DFT results

Crystal  Space group  Method  Unscreened Drude plasma energy [eV]  Lowest bare plasma energy over all polarisations [eV]  Lowest plasmon excitation energy [eV]  Total solar absorptance of an opaque surface [%]  Luminous transmittance T_lum for a 10 nm thin film [%]  Bandwidth of hyperbolic dispersion [eV]
tetragonal Mn2FeCuN  P4/mmm, #123  r2SCAN  3.26  3.21  13.38  51  30  0.00